DFT (r2SCAN) predicts that Ba2HgP2 (Cmc21, No. 36) has a formation energy of -1.0 eV/atom.
DFT (r2SCAN) predicts that the (10-10) surface of CsSnBi (P63mc) (7.9 Å film) has a mean distance to the nearest neighbour of 3.271 Å, a distance between the film's outermost nuclei of 7.520 Å and a shortest distance between two atoms of 2.920 Å.
DFT (r2SCAN) predicts that FePd4Ni3 (C2/m, No. 12) has a density of states within about 0.4 eV of the Fermi level of 0.923 states/eV per atom, a spin polarisation near the Fermi level of -66.81 % and a largest spin moment on one atom of 3.337 μB.
EAM (force field) gives Ti2MoFe (P4/mmm) an elastic constant C44 of 91.72 GPa, a Poisson's ratio (Hill average) of 0.308, a longitudinal speed of sound in a polycrystal of 5.958 km/s, a transverse speed of sound in a polycrystal of 3.139 km/s and an elastic Debye temperature of 420.4 K.
AM05 predicts that the (100) surface of YRh2GaSi (P4/nmm) (8.1 Å film) has a work function of 3.7 eV.
r²SCAN+D3(BJ) gives Cs_{Ba} (8-fold site) in Ba3SiO5 (I4/mcm, No. 140) (sublattice concentration 1/12) (remark: doubtful: the moment doesn't fit the electron count, so bands are partly filled on this k-mesh) a net spin moment of the cell of 0.826 μB and a largest spin moment on one atom of 0.314 μB.
DFT (PBEsol) predicts that Mg3Ir2PtIn3 (P-62m, No. 189) has a volume of 17 Å³/atom.
DFT (r2SCAN) gives Cd4HgSeTe4 (Imm2, No. 44) a hole mass (harmonic mean over directions) of 0.195 m_e, a shear modulus (Hill average) of 14.07 GPa, a Young's modulus (Hill average) of 37.95 GPa, a Poisson's ratio (Hill average) of 0.348, a longitudinal speed of sound in a polycrystal of 3.160 km/s and a transverse speed of sound in a polycrystal of 1.524 km/s.
vdW-DF2 predicts that Mg2MnCoNi4N2 (I4/mmm, No. 139) (remark: not the ground state) has a density of states within about 0.4 eV of the Fermi level of 0.782 states/eV per atom, a spin polarisation near the Fermi level of -14.06 %, a largest spin moment on one atom of 2.678 μB and an energy of mixing from MgCoNi2N and MgMnNi2N in the P4/mmm structure of -0.177 meV/atom.
GFN1-xTB (tight binding) predicts that Sn_{Si}⁰ (site 9 of 10) in SnGe3Si10 (R3m, No. 160) (42-atom supercell) has a density of states within about 0.4 eV of the Fermi level of 0.103 states/eV per atom.
PET-OMat-S (machine-learned potential) gives Hf6InGaN (F-43m, No. 216) a bulk modulus of 128 GPa.
DFT (r2SCAN) gives Bi_{Zn} in orthorhombic ZnSiN2 (sublattice concentration 1/8) a substitution energy of 5.8 eV.
DFT (r2SCAN) predicts that a (001)-oriented Ag3Te2 surface (P-421m, No. 113) (thickness t = 15.4 Å) has a mean distance to the nearest neighbour of 2.809 Å, a distance between the film's outermost nuclei of 13.41 Å and a shortest distance between two atoms of 2.745 Å.
DFT (PBEsol) gives HfPt8 (I4/mmm, No. 139) a volume of 15 Å³/atom.
DFT (r2SCAN) predicts that NiO2F (C2221, No. 20) has a shear modulus (Hill average) of 51.88 GPa, a Young's modulus (Hill average) of 135.6 GPa, a Poisson's ratio (Hill average) of 0.306, a longitudinal speed of sound in a polycrystal of 6.172 km/s, a transverse speed of sound in a polycrystal of 3.261 km/s and an elastic Debye temperature of 515.5 K.
hybrid DFT (HSE06) gives Se_{Bi} in Rb2KAu3Bi2 (R-3m, No. 166) (sublattice concentration 1/8) (remark: doubtful) a substitution energy of -0.2 eV.